Computed values

With harmonic transition-state theory on r2SCAN+rVV10//rev-vdW-DF2, we obtain for the reaction CH3CH2C* → CH3CHC* + H* on Al-terminated RuAl(100) (remark: the same calculation in rev-vdW-DF2 missed its lab check on barriers) a log10 of the rate constant of the forward reaction in s⁻¹ at 200 °C of 7.2, a log10 of the rate constant of the forward reaction in s⁻¹ at 300 °C of 8.2, a log10 of the rate constant of the forward reaction in s⁻¹ at 400 °C of 8.9 and a log10 of the backward rate constant in site⁻¹ s⁻¹ at 300 °C and unit coverages of 8.3.
Calculations on an unsupported (101) nanosheet comprising 8 cationic layers of orthorhombic Pca21-HfO<sub>2</sub> (polar axis along c, 1 NH<sub>3</sub> adsorbed on each surface per 36 Å² cell) with one-shot HSE06 on r2SCAN+rVV10 orbitals and geometries (remark: not checked against measurements) yield a bulk energy difference ΔE, parent phase minus monoclinic (P21/c) phase of 71.9 meV per cation.
Calculations on an α-cristobalite SiO<sub>2</sub>(101) slab with 4.9 surface F per nm² plus 2 F in place of each of 1.2 O per nm² (surface unit cell of 1.63 nm²) with r2SCAN+rVV10 (remark: from a provisional projection) yield an initial mean ICOHP of intact Si–O backbonds, surface Si later bonded to 1 added F of -9.09 eV and a final-state average ICOHP of the unbroken back bonds to O of surface Si atoms having 1 added F neighbors of -9.24 eV.
With r2SCAN+rVV10, we obtain for SiH2(NHtBu)2 adsorbed on bare cubic TaN(100), distorted (molecular adsorption, coverage 0.65 nm⁻²) (remark: the thin slab distorts; the surface is metastable, as it has a lower form) an adsorption-induced deformation energy of the surface of 0.40 eV, an adsorbate preparation energy of 2.69 eV, an adsorbate-surface interaction energy E<sub>int</sub> at the adsorbed geometry of -6.13 eV and a dispersion component of the adsorption energy from the nonlocal correlation functional of -1.05 eV.
With r2SCAN+rVV10, we obtain for a 5-layer stack of MoS2 in AbA BcB AbA BcB CbC stacking (sites lettered from the bottom, anions in capitals) (remark: not checked against measurements) an average electrostatic potential at the atoms of layer 2 relative to those of layer 1 (layers numbered from the bottom) of -45.9 mV, an areal density of electrons transferred upward from layer 1 to layer 2 of 1.70 ×10¹² cm⁻², an average electrostatic potential at the atoms of layer 3 relative to those of layer 2 (layers numbered from the bottom) of 54.7 mV, an areal density of electrons transferred upward from layer 2 to layer 3 of -1.81 ×10¹² cm⁻², an average electrostatic potential at the atoms of layer 4 relative to those of layer 3 (layers numbered from the bottom) of -56.1 mV and an areal density of electrons transferred upward from layer 3 to layer 4 of 1.80 ×10¹² cm⁻².
Calculations on Sc- and F-doped o-HfO<sub>2</sub> (Pca2₁), Sc on 3.12% of cation sites and F on 1.56% of anion sites (zero external stress, single Hf<sub>31</sub>ScO<sub>63</sub>F SQS cell, lowest-lying free (unconstrained) switching path found, 32-f.u. cell) with r2SCAN+rVV10 (remark: not checked against measurements) yield an energy barrier for polarization reversal of 59.1 meV per formula unit.
With r2SCAN + defect scattering theory, we obtain for titanium disilicide (space group Fddd) (a shortest, b intermediate, c longest) (remark: not checked against measurements) a dilute-limit residual resistivity increase per at.% of excess Ti, off-stoichiometry accommodated by Ti antisites on the Si sublattice of 26.7 μΩ·cm and a dilute-limit residual resistivity increase per at.% of excess Si, off-stoichiometry accommodated by Si antisites on the Ti sublattice of 22.5 μΩ·cm.
Calculations on oxygen vacancy (V_O) close to the interface between amorphous HfO<sub>2</sub> and amorphous SiO<sub>2</sub> (5.5 Å into the amorphous HfO2 from interface 1, total charge 0, reaction: the O vacancy + H2 → 2 H on its cations) with RPBE + transition-state theory with a kT/h prefactor (remark: one path at one site in one model; not checked against measurements) yield a zero-point-corrected log10 of the reverse reaction rate in s⁻¹ at 125 °C of -12.9 and a zero-point-corrected log10 of the reverse reaction rate in s⁻¹ at 400 °C of -2.1.
Calculations on a Zn atom (bonded to 4 O; 3.45 Å from the defect) at an O vacancy (charge +2; the missing O was bonded to 1 In, 1 Ga and 1 Zn; nearest metals Ga at 2.3 Å, Zn at 2.4 Å, In at 2.5 Å, Ga at 2.7 Å and Zn at 3.2 Å) in amorphous 1:3:6 indium-gallium-zinc oxide with HSE06 on r2SCAN geometries (remark: such values missed their lab check; a learned potential made the glass) yield a QCC C_Q for Zn-67 of 21.5 MHz.
Calculations on H2 adsorbed on amorphous Si3N4 with 4.3 NH2 and 4.3 NH per nm², carrying the product of N-H* + Ru(C6H6)(chd) → N-Ru(C6H6)(chd·H)* (A = 1.16 nm², P = 10 Pa) with transition-state theory on optB88-vdW//r2SCAN+rVV10 (remark: not checked against measurements; one patch of a glass that a learned potential made; the precursor's own reaction is doubtful; the slab has a lower form) yield a log10(θ) at adsorption-desorption equilibrium for the intact molecule, 250 °C, reactions ignored of -7.0.
With PBE0-D3(BJ), we obtain for the gas-phase reaction ZrCl3(NMe2) → ZrCl3 + NMe2 (remark: not checked against measurements) a bond dissociation enthalpy (BDE) at 298 K of 366.2 kJ/mol and a ΔS of reaction at T = 298 K and p = 1 bar of 176 J/(mol K).
Calculations on dissociative electron attachment to gas-phase AlBr<sub>2</sub>I yielding I⁻ and AlBr<sub>2</sub> with r2SCAN-D4//ωB97X-D3(BJ) (remark: not checked against measurements) yield a reaction threshold energy from thermochemistry at 0 K of 0.30 eV.
With r2SCAN, we obtain for an O atom (bonded to 4 Zn; 3.01 Å from the defect) at an O vacancy (charge 0; the missing O was bonded to 4 Zn; nearest metals Zn at 1.5 Å, Zn at 1.7 Å, Zn at 2.0 Å, Zn at 2.1 Å and Zn at 2.8 Å) in gallium zinc oxide (amorphous, 1 Ga per 5 Zn) (remark: not checked against measurements; a learned potential made the glass; with the core hole its sign may differ) an O 1s XPS binding energy shift (initial-state approximation) referenced to the mean of all O sites in the defect-free film of -0.22 eV and an initial-state O 1s core-level shift (CLS) from the same atom's binding energy in the pristine structure of 0.14 eV.
Calculations on the elementary step cyclo[CH<sub>2</sub>CH<sub>2</sub>CH<sub>2</sub>CH<sub>2</sub>CH<sub>2</sub>CH]* → cyclo[CH<sub>2</sub>CH<sub>2</sub>CH<sub>2</sub>CH<sub>2</sub>CHCH]* + H* on the Ir(211) surface with harmonic transition-state theory on r2SCAN+rVV10//rev-vdW-DF2 (remark: the same calculation in rev-vdW-DF2 missed its lab check on barriers) yield a log10 of the rate constant of the forward reaction in s⁻¹ at 200 °C of 12.3, a log10 of the rate constant of the forward reaction in s⁻¹ at 300 °C of 12.4, a log10 of the rate constant of the forward reaction in s⁻¹ at 400 °C of 12.6 and a log10 of the backward rate constant in site⁻¹ s⁻¹ at 300 °C and unit coverages of 3.8.
With r2SCAN+rVV10, we obtain for a free-standing ZrO<sub>2</sub> slab (parent phase: monoclinic P21/c, orientation: (110), cation layers: 4) (uncovered surfaces) (remark: not checked against measurements; the k-mesh can miss a band edge) an EA (bulk band edge, mean of both faces) of 2.01 eV.
Calculations on gaseous MoCl (name: molybdenum monochloride) with ωB97X-D3(BJ) yield a zero-point energy E<sub>ZP</sub> of 0.024 eV and a harmonic frequency of 379 1/cm.